Task: estimate the HSE06 result for the (001) face of magnesium germanium nitride (MgGeN<sub>2</sub>) (P2<sub>1</sub>/c) (t<sub>film</sub> = 8.3 Å).
Answer: average nearest-neighbor distance 1.841 angstrom, distance between the top and bottom atomic planes of the slab 6.606 angstrom and shortest interatomic distance 1.747 angstrom

Task: estimate the PBEsol result for Pt2NiZn (I4/mmm).
Answer: elastic modulus C<sub>12</sub> 190.7 GPa, elastic modulus C<sub>13</sub> 191.8 GPa, elastic modulus C<sub>33</sub> 266.7 GPa, elastic modulus C<sub>44</sub> 106.7 GPa, highest spin magnetic moment among all atomic sites 0.682 μ_B and Poisson's ratio (Voigt–Reuss–Hill average) 0.341

Q: What does PBEsol give for yttrium-site zirconium in SnPdY (P-62m) (dopant: Zr, 11.1%)?
A: The DOS within ~0.4 eV of E<sub>F</sub> is 0.385 states/eV per atom.

Task: estimate the BEEF-vdW result for the (11-20) face of NiCo<sub>2</sub>Hf<sub>3</sub>Si<sub>3</sub> (P3m1) (t<sub>film</sub> = 7.9 Å).
Answer: DOS within ~0.2 eV of E<sub>F</sub> 0.607 states/eV per atom